First-principles data

Crystal, Symmetry, Method, Result
Cu2ZnSiSeS3, Cm, DFT (r2SCAN), "electrons' distance to the next band at their edge 0.72 eV; holes' least distance to the next band, among the states near their edge 0.01 eV; hole mass in the lightest direction 0.68 mₑ; hole mass in the heaviest direction 1.67 mₑ; distance from the holes' edge to the other spin's 0.00 eV; holes' distance to the next band at their edge 0.02 eV"
CsTl3Mo2O8, P-3m1, r2SCAN+rVV10, "electrons' distance to the next band at their edge 0.33 eV; holes' least distance to the next band, among the states near their edge 0.69 eV; hole mass in the lightest direction 2.82 mₑ; hole mass in the heaviest direction 3.68 mₑ; distance from the holes' edge to the other spin's 0.00 eV; holes' distance to the next band at their edge 1.12 eV"
LiDyO2, Pnma, r2SCAN+rVV10, "electrons' distance to the next band at their edge 0.02 eV; holes' least distance to the next band, among the states near their edge 0.00 eV; hole mass in the lightest direction 3.32 mₑ; hole mass in the heaviest direction 5.52 mₑ; distance from the holes' edge to the other spin's 0.00 eV; holes' distance to the next band at their edge 0.06 eV"
rutile GeO2, P42/mnm, r2SCAN+rVV10, "electrons' distance to the next band at their edge 4.11 eV; holes' least distance to the next band, among the states near their edge 0.73 eV; hole mass in the lightest direction 1.22 mₑ; hole mass in the heaviest direction 1.84 mₑ; distance from the holes' edge to the other spin's 0.00 eV; holes' distance to the next band at their edge 0.82 eV"
Al2TaSbO8, Imm2, r2SCAN+rVV10, "electrons' distance to the next band at their edge 1.06 eV; holes' least distance to the next band, among the states near their edge 0.55 eV; hole mass in the lightest direction 1.41 mₑ; hole mass in the heaviest direction 2.16 mₑ; distance from the holes' edge to the other spin's 0.00 eV; holes' distance to the next band at their edge 0.61 eV"
LiBaTeI, P-3m1, r2SCAN+rVV10, "electrons' distance to the next band at their edge 0.18 eV; holes' least distance to the next band, among the states near their edge 0.00 eV; hole mass in the lightest direction 1.40 mₑ; hole mass in the heaviest direction 16.36 mₑ; distance from the holes' edge to the other spin's 0.00 eV; holes' distance to the next band at their edge 0.00 eV"
aluminum arsenate, R-3, r2SCAN+rVV10, "electrons' distance to the next band at their edge 1.93 eV; holes' least distance to the next band, among the states near their edge 0.46 eV; hole mass in the lightest direction 3.37 mₑ; hole mass in the heaviest direction 18.15 mₑ; distance from the holes' edge to the other spin's 0.00 eV; holes' distance to the next band at their edge 0.89 eV"
CuMgBeAlS4, Pc, DFT (r2SCAN), "electrons' distance to the next band at their edge 0.50 eV; holes' least distance to the next band, among the states near their edge 0.00 eV; hole mass in the lightest direction 2.32 mₑ; hole mass in the heaviest direction 5.84 mₑ; distance from the holes' edge to the other spin's 0.00 eV; holes' distance to the next band at their edge 0.03 eV"
InGa2AlO6, Pna21, r2SCAN+rVV10, "electrons' distance to the next band at their edge 2.36 eV; holes' least distance to the next band, among the states near their edge 0.00 eV; hole mass in the lightest direction 13.10 mₑ; hole mass in the heaviest direction 18.71 mₑ; distance from the holes' edge to the other spin's 0.00 eV; holes' distance to the next band at their edge 0.05 eV"
LiMg2AlS4, Pmn21, DFT (r2SCAN), "electrons' distance to the next band at their edge 0.75 eV; holes' least distance to the next band, among the states near their edge 0.00 eV; hole mass in the lightest direction 1.27 mₑ; hole mass in the heaviest direction 3.52 mₑ; distance from the holes' edge to the other spin's 0.00 eV; holes' distance to the next band at their edge 0.03 eV"
Li3Zn2Be2Al3S10, Pna21, DFT (r2SCAN), "electrons' distance to the next band at their edge 0.15 eV; holes' least distance to the next band, among the states near their edge 0.00 eV; hole mass in the lightest direction 1.78 mₑ; hole mass in the heaviest direction 2.01 mₑ; distance from the holes' edge to the other spin's 0.00 eV; holes' distance to the next band at their edge 0.03 eV"
CsPrBr4, P4/nbm, r2SCAN+rVV10, "electrons' distance to the next band at their edge 0.45 eV; holes' least distance to the next band, among the states near their edge 0.00 eV; hole mass in the lightest direction 1.90 mₑ; distance from the holes' edge to the other spin's 0.00 eV; holes' distance to the next band at their edge 0.00 eV"
ordered Mg0.5Zn0.5O, I41/amd, DFT (r2SCAN), "electrons' distance to the next band at their edge 3.42 eV; holes' least distance to the next band, among the states near their edge 0.00 eV; hole mass in the lightest direction 0.64 mₑ; distance from the holes' edge to the other spin's 0.00 eV; holes' distance to the next band at their edge 0.02 eV"
NaAgSc2O4, P2/m, r2SCAN+rVV10, "electrons' distance to the next band at their edge 0.95 eV; holes' least distance to the next band, among the states near their edge 0.51 eV; hole mass in the lightest direction 0.54 mₑ; hole mass in the heaviest direction 2.76 mₑ; distance from the holes' edge to the other spin's 0.00 eV; holes' distance to the next band at their edge 0.62 eV"
Cs2AgNbS4, Fddd, r2SCAN+rVV10, "electrons' distance to the next band at their edge 0.11 eV; holes' least distance to the next band, among the states near their edge 0.00 eV; hole mass in the lightest direction 0.90 mₑ; hole mass in the heaviest direction 37.44 mₑ; distance from the holes' edge to the other spin's 0.00 eV; holes' distance to the next band at their edge 0.04 eV"
zinc selenate, Pnma, r2SCAN+rVV10, "electrons' distance to the next band at their edge 1.81 eV; holes' least distance to the next band, among the states near their edge 0.00 eV; hole mass in the lightest direction 2.53 mₑ; hole mass in the heaviest direction 3.52 mₑ; distance from the holes' edge to the other spin's 0.00 eV; holes' distance to the next band at their edge 0.33 eV"
Rb2TeO3, P21/c, r2SCAN+rVV10, "electrons' distance to the next band at their edge 0.20 eV; holes' least distance to the next band, among the states near their edge 0.00 eV; hole mass in the lightest direction 2.14 mₑ; hole mass in the heaviest direction 7.25 mₑ; distance from the holes' edge to the other spin's 0.00 eV; holes' distance to the next band at their edge 0.11 eV"
Li2ZnSiS4, Pc, DFT (r2SCAN), "electrons' distance to the next band at their edge 0.45 eV; holes' least distance to the next band, among the states near their edge 0.14 eV; hole mass in the lightest direction 0.92 mₑ; hole mass in the heaviest direction 2.40 mₑ; distance from the holes' edge to the other spin's 0.00 eV; holes' distance to the next band at their edge 0.24 eV"
Mg9Zn2O10(OH)F, P2/m, r2SCAN+rVV10, "electrons' distance to the next band at their edge 0.25 eV; holes' least distance to the next band, among the states near their edge 0.00 eV; hole mass in the lightest direction 2.17 mₑ; distance from the holes' edge to the other spin's 0.00 eV; holes' distance to the next band at their edge 0.00 eV"
LiMg2(OH)2F3, P3m1, r2SCAN+rVV10, "electrons' distance to the next band at their edge 1.55 eV; holes' least distance to the next band, among the states near their edge 0.00 eV; hole mass in the lightest direction 2.88 mₑ; distance from the holes' edge to the other spin's 0.00 eV; holes' distance to the next band at their edge 0.00 eV"
Li2BaGeS4, I-42m, DFT (r2SCAN), "electrons' distance to the next band at their edge 2.23 eV; holes' least distance to the next band, among the states near their edge 0.31 eV; hole mass in the lightest direction 0.98 mₑ; hole mass in the heaviest direction 1.40 mₑ; distance from the holes' edge to the other spin's 0.00 eV; holes' distance to the next band at their edge 0.40 eV"
HfGe2O6, C2/c, r2SCAN+rVV10, "electrons' distance to the next band at their edge 1.87 eV; holes' least distance to the next band, among the states near their edge 0.04 eV; hole mass in the lightest direction 1.73 mₑ; hole mass in the heaviest direction 30.94 mₑ; distance from the holes' edge to the other spin's 0.00 eV; holes' distance to the next band at their edge 0.11 eV"
GeAs2O7, P21, r2SCAN+rVV10, "electrons' distance to the next band at their edge 2.18 eV; holes' least distance to the next band, among the states near their edge 0.00 eV; hole mass in the lightest direction 3.15 mₑ; hole mass in the heaviest direction 11.04 mₑ; distance from the holes' edge to the other spin's 0.00 eV; holes' distance to the next band at their edge 0.18 eV"
rock-salt barium oxide, -, DFT (r2SCAN), "electrons' distance to the next band at their edge 4.23 eV; holes' least distance to the next band, among the states near their edge 0.14 eV; hole mass in the lightest direction 1.05 mₑ; hole mass in the heaviest direction 1.05 mₑ; distance from the holes' edge to the other spin's 0.00 eV; holes' distance to the next band at their edge 0.23 eV"